Calculated properties

Crystal  Space group  System  Method  Result
orthorhombic Y$_{3}$Ag$_{2}$PdSi$_{2}$Ge  Amm2  -  PET-OMat-S (machine-learned potential)  ΔE$_{f}$ -0.74 eV per atom
B2 HfRu  -  -  rev-vdW-DF2  DOS near E$_{F}$ (about ±0.2 eV) 0.242 states/eV per atom; average electron speed at the Fermi level 6.909 10⁵ m/s
tetragonal RuRh$_{4}$Al$_{5}$(110)  P4/mmm  6.3 Å slab  r²SCAN+SOC  work function Φ 4.78 eV
trigonal Zr$_{2}$TiSe$_{6}$  P-31m  nanosheet, 1 layer thick  rev-vdW-DF2  ionisation energy 5.58 eV
Sr2CaAg2  P4/mbm  Y substituting for Sr, 1 in 12  GGA-PBEsol  a-axis length 8.277 Å; c-axis length 4.488 Å; ⟨d$_{NN}$⟩ (dopant site, 6-fold coordination) 3.157 Å; volume change per atom -1.590 %
tetragonal HfNbRh$_{6}$  P4/mmm  -  PET-OMAD-S (machine-learned potential)  mixing energy relative to NbRh$_{3}$ and HfRh$_{3}$ in the Pm-3m structure -10.03 meV atom⁻¹
ordered HfS$_{0.5}$Se$_{1.5}$  -  neutral missing Se atom (VSe) (site 2 of 3) in a sheet, 36-atom supercell  HSE  ionisation energy 4.75 eV
tetragonal La$_{2}$Cu$_{3}$MnGe$_{4}$  P-4m2  -  WC  DOS near E$_{F}$ (about ±0.4 eV) 0.399 states/eV per atom; spin polarization around the Fermi energy -5.94 %; largest atomic spin magnetic moment 3.798 μB
InAlBP3  P3m1  (11-20) surface, 7.4 Å film  r²SCAN+D4  calculated energy gap 1.10 eV
monoclinic MgGaAs  C2  -  HSE  minimum distance between any two atoms 2.486 Å
tetragonal RhPt$_{2}$Cu$_{5}$  I4/mmm  neutral Cu antisite on the Pt site (CuPt), pure-element reservoirs, 32-atom supercell  GGA-PBEsol  defect formation energy 0.27 eV
trigonal Ga$_{2}$Al$_{4}$N$_{3}$As$_{3}$  P3m1  neutral As antisite on the N site (AsN) (next to 4 Al), pure-element reservoirs, 36-atom supercell  GGA-PBEsol  defect formation energy 1.06 eV